DFT results

cubic Sc$_{3}$IrO (Pm-3m)
functional: r2SCAN meta-GGA
zz component of the Sc electric-field-gradient tensor in its principal axis system: -1.58 ×10²¹ V/m²
EFG asymmetry parameter η at the Sc site: 0.00
unsigned quadrupole coupling constant (QCC) of Sc: 8.39 MHz
highest-frequency Sc NQR line: 1.80 MHz
zz component of the Ir electric-field-gradient tensor in its principal axis system: 0.00 ×10²¹ V/m²
zz component of the O electric-field-gradient tensor in its principal axis system: 0.00 ×10²¹ V/m²

NiInSb (F-43m)
functional: r2SCAN meta-GGA
real part of the dielectric constant at a wavelength of 633 nm: 11
imaginary part of the relative permittivity at 633 nm: 44

cubic Rb$_{2}$AgCuF$_{6}$ (Fm-3m)
functional: r2SCAN+U
formation energy from the elements: -2.23 eV atom⁻¹

La5Ni2Ga (I4/mcm)
functional: r2SCAN meta-GGA
ρλ product along the least favorable axis: 35.4 ×10⁻¹⁶ Ω m²